Computed values

InBN2 (space group P-4m2) by r2SCAN meta-GGA (remark: doubtful: it includes the strain energy of another functional's geometry) => BN–InN mixing energy (F4̄3m endmembers as reference) 639.9 meV per atom